First-principles data

## a Ga vacancy near the interface of Al2SiO5 on GaN(0001), 6.1 Å into the GaN from interface 1, the Ga face, (0001), of GaN against Al2SiO5, at a site bonded to 4 N
DFT-HSE06 results
remark: one site in one model; this method missed its lab check
E(-1/-2) − E<sub>V</sub>, with E<sub>V</sub> of amorphous Al<sub>2</sub>SiO<sub>5</sub>: 2.54 eV
E<sub>CBM</sub>(a-Al<sub>2</sub>SiO<sub>5</sub>) − ε(-1/-2): 3.18 eV
thermodynamic charge-state transition energy (-2/-3) from the valence band top of GaN: 2.15 eV
(-2/-3) charge transition level below the CBM of GaN: 1.06 eV
E(-2/-3) − E<sub>V</sub>, with E<sub>V</sub> of amorphous Al<sub>2</sub>SiO<sub>5</sub>: 2.93 eV
E<sub>CBM</sub>(a-Al<sub>2</sub>SiO<sub>5</sub>) − ε(-2/-3): 2.78 eV